DFT results

Sr4OSe3 in No. 166 by DFT (PBEsol) -> volume 26.1 Å³/atom
CaCuIn2 in No. 63, at 0.5 GPa by PET-OMat-S (machine-learned potential) -> minimum optical phonon frequency ω_min at the Γ point (imaginary modes negative) 64.94 cm-1